Calculated properties

## Ga3Se2S in Cm, monoclinic, 2D sheet, layer number N = 1
PBE+D3(BJ) results
average nearest-neighbor distance: 2.428 Å
thickness between the outermost atoms: 4.902 Å
lattice constant a: 3.727 Å
unit-cell parameter b: 19.30 Å

## Mg6SiGe2 in Immm, (001) surface, 13.5 Å film
PBEsol results
average nearest-neighbor distance: 2.721 Å
geometric slab thickness excluding atomic radii: 11.32 Å
minimum nearest-neighbour distance: 2.686 Å

## ZnTiO2Cl2 in Pmm2, orthorhombic, 2D sheet, 2 ML
PBE+D3(BJ) results
average nearest-neighbor distance: 2.094 Å
thickness between the outermost atoms: 13.49 Å
average layer-to-layer distance: 8.087 Å

## WTiO4 in I-4m2, tetragonal, (100) slab, film 3.9 angstroms in thickness
PBE results
average nearest-neighbor distance: 1.867 Å
geometric slab thickness excluding atomic radii: 2.887 Å
minimum nearest-neighbour distance: 1.789 Å

## Zr2CN in R-3m, (10-10) surface, 3.8 Å film
PBEsol results
average nearest-neighbor distance: 2.134 Å
geometric slab thickness excluding atomic radii: 2.280 Å
minimum nearest-neighbour distance: 2.106 Å

## γ-TiAl in P4/mmm, (110) surface, 6.0 Å film
PBE results
average nearest-neighbor distance: 2.793 Å
geometric slab thickness excluding atomic radii: 3.943 Å
minimum nearest-neighbour distance: 2.782 Å

## CdHgTe2 in R3m, rhombohedral, (11-20) slab, film 4.7 angstroms in thickness
PBE results
average nearest-neighbor distance: 2.781 Å
geometric slab thickness excluding atomic radii: 2.861 Å
minimum nearest-neighbour distance: 2.776 Å

## InBi, (100) film, about 12 Å thick, with Sb for the outermost Bi
PBEsol results
average nearest-neighbor distance: 3.038 Å
thickness between the outermost atoms: 9.621 Å
dNN between a substituted site and the rest of the film: 2.966 Å